Calculated properties

reaction Zr(N(CH3)2)4* + H* → Zr(N(CH3)2)3* + HN(CH3)2* on Al-terminated D023-ZrAl3(110) by harmonic transition-state theory on r2SCAN+rVV10//rev-vdW-DF2 (remark: the same calculation in rev-vdW-DF2 missed its lab check on barriers) -> log10 of the forward reaction rate per site in s⁻¹ at unit coverages and 200 °C 0.1, log10 of the forward reaction rate per site in s⁻¹ at unit coverages and 300 °C 2.4, log10 of the forward reaction rate per site in s⁻¹ at unit coverages and 400 °C 4.1, common logarithm of the rate constant of the back reaction in s⁻¹ per site, at 300 °C and unit coverages -2.6
the reaction Si3H8* → SiH3SiH2SiH2* + H* on Si-terminated tetragonal MoSi2(112) precovered with 3.6 (Cp) per nm², 1.65 nm² cell by harmonic transition-state theory on r2SCAN+rVV10//rev-vdW-DF2 (remark: the same calculation in rev-vdW-DF2 missed its lab check on clean surfaces' barriers; the layer rearranges into a higher form than its reference, and a lower one may exist; the search may have missed a lower arrangement of the layer) -> log10 of the forward rate constant in s⁻¹ at 200 °C 1.1, log10 of the forward rate constant in s⁻¹ at 300 °C 3.0, log10 of the forward rate constant in s⁻¹ at 400 °C 4.3, common logarithm of the rate constant of the back reaction in s⁻¹ per site, at 300 °C and unit coverages 2.9, log10 of the reactive sticking coefficient at 300 °C, neglecting site blocking by the layer -10.6
bond-breaking step that turns adsorbed HfNBr$_{3}$ into adsorbed HfNBr$_{2}$ plus bromine adatom on Hf/N-terminated HfN(100) by harmonic transition-state theory on r2SCAN+rVV10//rev-vdW-DF2 (remark: the same calculation in rev-vdW-DF2 missed its lab check on barriers) -> log10 of the forward rate constant in s⁻¹ at 200 °C 7.0, log10 of the forward rate constant in s⁻¹ at 300 °C 8.0, log10 of the forward rate constant in s⁻¹ at 400 °C 8.7, common logarithm of the rate constant of the back reaction in s⁻¹ per site, at 300 °C and unit coverages 10.2
the reaction HCO* → CH* + O* on Mo(110) precovered with 10.7 O per nm², 1.12 nm² cell by harmonic transition-state theory on optB88-vdW//rev-vdW-DF2 (remark: the same calculation in rev-vdW-DF2 missed its lab check on clean surfaces' barriers; the layer has a lower arrangement that the search missed) -> log10 of the forward rate constant in s⁻¹ at 200 °C 6.9, log10 of the forward rate constant in s⁻¹ at 300 °C 7.9, log10 of the forward rate constant in s⁻¹ at 400 °C 8.7, common logarithm of the rate constant of the back reaction in s⁻¹ per site, at 300 °C and unit coverages -3.8